Computed values

formula, symmetry, method, remark, mixing enthalpy with respect to C2/m In₃Au₂Sb₅ and C2/m In₃Au₂P₅ [meV atom⁻¹]
In₃Au₂Sb₃P₂, "C2/m, No. 12", DFT-PBEsol, doubtful: the cell and its end members may not have kept one structure, -5.102